DFT results

## O interstitial defect in the vicinity of the monoclinic HfO2(001)/a-SiO2 interface, 5.4 Å into the amorphous SiO2 from interface 2, bonded to 2 Si at charge 0, bonded to 2 Si at charge -2
HISS results
remark: one site in one model; a metastable level in HSE06; the defect moves or rebonds away from this site; not converged with the cell's size; the same calculation in HSE06 missed its lab check
defect level (-1/-2) measured from the valence band edge of monoclinic HfO2: 2.13 eV